Within rev-vdW-DF2, the reaction Rh(hfac)(CO)2* → Rh(hfac)(CO)* + CO* on Rh(211) precovered with 5.6 CO per nm² (1.78 nm² cell, hfac: hexafluoroacetylacetonate) (remark: this method missed its lab check on clean surfaces' barriers; it binds differently on the clean surface) is found to have an energy of the transition state less that on the clean surface, both relative to the gas of 1.49 eV. HCOOH* → CHOH* + O* on Ir(111) at an hfac precoverage of 1.9 nm⁻² (1.61 nm² cell, hfac: hexafluoroacetylacetonate) was studied in r2SCAN+rVV10//rev-vdW-DF2 (remark: the same calculation in rev-vdW-DF2 missed its lab check on clean surfaces' barriers; the clean surface's cell may differ in width), where its energy of the transition state less that on the clean surface, both relative to the gas equals -0.10 eV. Within optB88-vdW//rev-vdW-DF2, the reaction Mo(CH2CHCH2)Cp(CO)2* + O* → Mo(CH2CCH2)Cp(CO)2* + OH* on Mo(321) precovered with 10.8 O per nm² (1.67 nm² of surface per periodic cell) (remark: the same calculation in rev-vdW-DF2 missed its lab check on clean surfaces' barriers; the barrier may be far too high, as the path may not begin at the reactant's lowest pose; the clean surface was searched harder than the layer; it binds differently on the clean surface; the clean surface's cell may differ in width; the clean surface's value is doubtful) is found to have an energy of the transition state less that on the clean surface, both relative to the gas of 6.24 eV. the reaction Ru(CH2CHCHCH2)(PhEt)* → Ru(CH2CHCHCH2)* + PhEt* on Ru(0001) precovered with 10.1 H per nm² (1.59 nm² cell, PhEt: ethylbenzene) was studied in RPBE//rev-vdW-DF2 (remark: the search may have missed a lower arrangement of the layer; the clean surface was searched harder than the layer), where its energy of the transition state less that on the clean surface, both relative to the gas equals 0.41 eV. Within rev-vdW-DF2, the reaction Si2Cl6* → SiCl2SiCl3* + Cl* on Si-terminated IrSi(011) (axes b < a < c) precovered with 19.1 Ir per nm² (1.57 nm² cell) (remark: this method missed its lab check on clean surfaces' barriers; the surface itself rearranges; the saddle is mainly another motion than the bond's breaking; it binds differently on the clean surface) is found to have an energy of the transition state less that on the clean surface, both relative to the gas of -0.85 eV. the reaction H₂* → 2 H* on Si-terminated Mo₃Si(110) precovered with 8.9 Cl per nm² (1.35 nm² of surface per periodic cell) was studied in optB88-vdW//rev-vdW-DF2 (remark: the same calculation in rev-vdW-DF2 missed its lab check on clean surfaces' barriers; the saddle has no imaginary mode on a rigid slab; the saddle is mainly another motion than the bond's breaking; it binds differently on the clean surface), where its energy of the transition state less that on the clean surface, both relative to the gas equals 0.60 eV. Within RPBE//rev-vdW-DF2, the reaction Ti(N(CH3)2)4* → Ti(N(CH3)2)3* + N(CH3)2* on Si-terminated C54-TiSi2(111) precovered with 3.9 N(CH3)2 per nm² (1.82 nm² cell) (remark: the search may have missed a lower arrangement of the layer; it binds differently on the clean surface) is found to have an energy of the transition state less that on the clean surface, both relative to the gas of 3.11 eV. Within RPBE//rev-vdW-DF2, AlH(CH₃)₂* → Al(CH₃)₂* + H* on F-precovered, Al-terminated Al₃Ti(110) (15.0 F/nm²) (1.4 nm² of surface per periodic cell) (remark: the layer has a lower arrangement that the search missed; the saddle has no imaginary mode on a rigid slab; the surface itself rearranges; may include a further rebuilding of the surface; it binds differently on the clean surface) is found to have an energy of the transition state less that on the clean surface, both relative to the gas of 0.44 eV.